* TS of the ligand exchange MoF6(g) + In(CH3)3(g) → Mo(CH3)F5(g) + In(CH3)2F(g), singlet PES: ωB97X-V unsigned imaginary frequency νi 122 cm-1, q_Hirshfeld (first reactant fragment) -0.03 e
* transition state of the gas-phase oxidative addition RhCp + HF → RhHCpF, S = 1 pathway: ωB97X-D3(BJ) unsigned imaginary frequency νi 973 cm-1, q_Hirshfeld (first reactant fragment) 0.24 e, net spin population (α − β) on the first reactant moiety 1.87
* first-order saddle point along the gas-phase oxidative-addition pathway from Ru(CO)4 + HF to RuHF(CO)4, singlet PES: ωB97X-D3(BJ) unsigned imaginary frequency νi 1315 cm-1, q_Hirshfeld (first reactant fragment) 0.22 e
* transition state of the gas-phase silylation Pt(CH3)2(cod) + Si2Cl6 → Pt(SiCl3)(CH3)(cod) + SiCl3CH3, singlet path, step 1 of 2; cod: 1,5-cyclooctadiene: ωB97X-D3(BJ) unsigned imaginary frequency νi 79 cm-1, additional inter-reactant Pt–Si bond distance 3.09 Å, Pt-Si Mayer bond order (extra bond between the reactants) 0.15, q_Hirshfeld (first reactant fragment) 0.38 e